Computed values

With optB88-vdW//r2SCAN+rVV10, we obtain for the reaction Mo(NMe2)4 → C8H23MoN4* + H* (by C-H scission; Mo(NMe2)4 = tetrakis(dimethylamido)molybdenum) at a full inhibitor layer of aniline (bound by aniline → C6H6N* + ½ H2; 2.7 per nm²), less one molecule per cell, on W(110) (clean surface) (surface cell area 1.48 nm²) (remark: not checked against measurements; an unconfirmed saddle) an energy of the transition state with respect to the separated reactants of -0.35 eV and a transition-state energy difference between the inhibited and uninhibited surfaces (inhibited − uninhibited, each at its best site) of 3.30 eV.
Calculations on the reaction HfCpCl3 → Hf(C5H5)Cl2* + Cl* (HfCpCl3 = trichloro(cyclopentadienyl)hafnium) on native-oxide model for ruthenium consisting of a disordered RuO2 layer on Ru(0001) with 3.8 OH per square nanometre (surface cell area 1.57 nm²) with r2SCAN+rVV10 (remark: an unconfirmed saddle; one patch of a glass that a learned potential made) yield a QTAIM charge of the reacting Ru atom at the transition state of 1.33 e, a QTAIM charge of the reacting O atom at the transition state of -1.16 e, a QTAIM charge of the reacting Hf atom at the transition state of 2.43 e and a QTAIM charge of the reacting Cl atom at the transition state of -0.62 e.
With r2SCAN+rVV10, we obtain for (cyclopentadienyl)tris(dimethylamido)hafnium adsorbed on TiN(111) fully covered by NH groups sitting where the next N atoms would be (surface cell area 0.93 nm²) a nearest molecule-to-surface H-H distance of 2.04 angstrom and a sum of the Bader net atomic charges over the adsorbed molecule of 0.00 e.
With rev-vdW-DF2//r2SCAN+rVV10, we obtain for the reaction N-H* + MoCl5 → N-MoCl4* + HCl at a full inhibitor layer of phenol (bound by phenol → C6H5O* + H*; 1.7 per nm²), less one molecule per cell, on amorphous Si3N4 surface with 4.3 NH2 nm⁻² and 4.3 NH nm⁻² (surface cell area 1.16 nm²) (remark: not checked against measurements; its edge-sharing tetrahedra may be unusually reactive; its electronic state is in doubt; one patch of a glass that a learned potential made; the slab has a lower form) a transition-state energy relative to the adsorbed state of 0.60 eV.
With transition-state theory on rev-vdW-DF2//r2SCAN+rVV10, we obtain for the reaction Ru(dmbd)(CO)3 → Ru(dmbd)(CO)2* + CO (Ru(dmbd)(CO)3 = tricarbonyl(2,3-dimethylbutadiene)ruthenium) on hydroxyl-covered hexagonal La2O3(0001) (OH coverage 10.0 nm⁻²) (1.20 nm² slab cell, gas phase at 10 Pa) (remark: this method missed its lab check on sticking probabilities; a lower path may exist; the slab has a lower form; the surface has many forms, and lower ones may exist) a base-10 logarithm of the per-site net rate in s⁻¹ at 150 °C, assuming no competing reactions of -11.3, a base-10 logarithm of the per-site net rate in s⁻¹ at 250 °C, assuming no competing reactions of -9.4, a base-10 logarithm of the per-site net rate in s⁻¹ at 350 °C, assuming no competing reactions of -8.2 and a base-10 logarithm of the per-site net rate in s⁻¹ at 450 °C, assuming no competing reactions of -7.2.
With transition-state theory on rev-vdW-DF2//r2SCAN+rVV10, we obtain for the reaction Ru(acac)2* + H2 → RuH(acac)* + Hacac on amorphous TiO2 with 4.1 OH per nm², carrying the product of O-H* + Ru(acac)3 → O-Ru(acac)2* + Hacac (1.46 nm² cell, gas at 10 Pa) (remark: not checked against measurements; one patch of a glass that a learned potential made; the precursor's own reaction is doubtful; the saddle covers only part of the step) an activation energy for reaction out of the adsorbed state from the Arrhenius equation at 250 °C of 1.52 eV, a log10 of the surface reaction rate constant relative to the adsorbed state, k in s⁻¹, T = 250 °C of -2.3, a decadic logarithm of the reverse reaction rate constant, k in s⁻¹, at 250 °C of 8.7 and a log10 of the reaction probability at 250 °C of -16.2.
Calculations on the reaction Mo(MeCp)(CO)2(NO) → Mo(MeCp)(CO)(NO)* + CO (Mo(MeCp)(CO)2(NO) = dicarbonyl(methylcyclopentadienyl)(nitrosyl)molybdenum) at a full inhibitor layer of bis(dimethylamino)dimethylsilane (bound by SiMe2(NMe2)2 + H* → SiC4H12N* + C2H7N; 2.1 per nm²), less one molecule per cell, on amorphous SiO2 with 4.1 OH per nm² (1.45 nm² cell) with r2SCAN+rVV10 (remark: one patch of a glass that a learned potential made; the reference layer relaxed to a lower form; the slab has a lower form) yield a QTAIM charge of the reacting O atom at the transition state of -1.67 e, a QTAIM charge of the reacting Mo atom at the transition state of 1.48 e and a QTAIM charge of the reacting C atom at the transition state of 1.11 e.
Calculations on HfI4 adsorbed on wurtzite CoO(0001) with 5.7 bridging OH per nm² (a model of cobalt's native oxide) (1.40 nm² cell) with r2SCAN+rVV10 (remark: not checked against measurements; includes a rearrangement of the surface) yield an adsorption energy of the intact molecule, negative when bound of -4.08 eV.
With transition-state theory on ωB97M-V//r2SCAN+rVV10, we obtain for tricarbonyl(trimethylenemethane)ruthenium adsorbed on a full inhibitor layer of butylphosphonic acid (bound by BuPO3H2 + OH* → PC4H10O3* + H2O; 4.7 per nm²) on amorphous Ta2O5 surface bearing 4.7 OH groups per nm² (surface cell area 1.27 nm²) (remark: not checked against measurements; one patch of a glass that a learned potential made; the slab has a lower form; with estimated vibrations) a log10 of the rate constant for non-dissociative desorption in s⁻¹ at 150 °C of 11.4 and a log10 of the rate constant for non-dissociative desorption in s⁻¹ at 250 °C of 12.6.
With r2SCAN+rVV10, we obtain for the reaction RuCpEt(CO)2 → Ru(C5H5)(CO)2* + Et* (RuCpEt(CO)2 = dicarbonyl(cyclopentadienyl)(ethyl)ruthenium) on bare Co(0001) (0.84 nm² cell) (remark: this method missed its lab check on barriers; a lower path may exist; a structure isn't fully relaxed) a transition-state energy relative to the adsorbed state of 0.78 eV and an energy of the transition state with respect to the separated reactants of -1.51 eV.
With rev-vdW-DF2//r2SCAN+rVV10, we obtain for a full inhibitor layer of p-toluidine (bound by toluidine + OH* → C7H8N* + H2O) on amorphous HfO2 surface bearing 6.7 OH groups per nm² (4.2 molecules per nm² in a 1.19 nm² surface cell) (remark: r2SCAN+rVV10 missed its lab check on layers' densities and losses; one patch of a glass that a learned potential made; the full layer is unfavourable at 200 °C and 100 Pa) a mean per-molecule reaction energy (ΔE) of 0.33 eV.
With r2SCAN+rVV10, we obtain for the reaction Al(iBu)3 → AlC8H18* + C4H8* + H* (in which further bonds part too; Al(iBu)3 = triisobutylaluminium) on bare Cu(111) (1.48 nm² cell) (remark: not checked against measurements; other bonds change too) an energy of the adsorbed products relative to the separated reactants, with surface annealing of -2.01 eV.
With transition-state theory on rev-vdW-DF2//r2SCAN+rVV10, we obtain for HfCl4 adsorbed on a full inhibitor layer of 1,3-diisopropylimidazol-2-ylidene (bound by IiPr → C9H15N2* + ½ H2; 1.9 per nm²), less one molecule per cell, on Ru(0001) (clean surface) (1.57 nm² slab cell, gas phase at 10 Pa) (remark: not checked against measurements; with estimated vibrations) a log10 of the equilibrium fractional coverage by the intact molecule at 250 °C, ignoring reactions of 0.0.
With transition-state theory on r2SCAN+rVV10, we obtain for HfCl4 adsorbed on a full inhibitor layer of acetic acid (bound by AcOH → C2H3O2* + ½ H2; 5.2 per nm²), less one molecule per cell, on bare cubic TaN(100), distorted (1.54 nm² cell) (remark: not checked against measurements; its electronic state is in doubt; the ideal slab's distortion is peculiar to this cell; with estimated vibrations) an Arrhenius activation energy of molecular desorption at 250 °C of 2.98 eV, a log10(ν_des / s⁻¹) for desorption of the intact molecule at 250 °C of 18.0, a log10 of the rate constant for non-dissociative desorption in s⁻¹ at 150 °C of -17.5, a log10 of the rate constant for non-dissociative desorption in s⁻¹ at 250 °C of -10.7 and a log10 of the rate constant for non-dissociative desorption in s⁻¹ at 350 °C of -6.1.
Calculations on the reaction O-H* + GaCl3 → O-GaCl2* + HCl at a full inhibitor layer of aniline (bound by aniline + OH* → C6H6N* + H2O; 4.5 per nm²), less one molecule per cell, on amorphous Al2O3 surface bearing 7.2 OH groups per nm² (1.11 nm² slab cell, gas phase at 10 Pa) with transition-state theory on rev-vdW-DF2//r2SCAN+rVV10 (remark: not checked against measurements; one patch of a glass that a learned potential made; the slab has a lower form; with estimated vibrations) yield a base-10 logarithm of the per-site net rate in s⁻¹ at 150 °C, assuming no competing reactions of 0.7, a base-10 logarithm of the per-site net rate in s⁻¹ at 250 °C, assuming no competing reactions of 0.3 and a base-10 logarithm of the per-site net rate in s⁻¹ at 350 °C, assuming no competing reactions of 0.0.
Calculations on the reaction Ru(chd)(CO)2* + H2 → Ru(chd)(CO)2(H2) (which leaves the surface) on hydroxylated monoclinic ZrO2(-111), with 4.5 bridging OH per nm², carrying the product of Ru(chd)(CO)3 → Ru(chd)(CO)2* + CO (1.33 nm² slab cell, gas phase at 10 Pa) with transition-state theory on r2SCAN+rVV10 (remark: not checked against measurements) yield a base-10 logarithm of the per-site net rate in s⁻¹ at 150 °C, assuming no competing reactions of -4.3, a base-10 logarithm of the per-site net rate in s⁻¹ at 250 °C, assuming no competing reactions of -2.7, a base-10 logarithm of the per-site net rate in s⁻¹ at 350 °C, assuming no competing reactions of -1.6 and a base-10 logarithm of the per-site net rate in s⁻¹ at 450 °C, assuming no competing reactions of -0.7.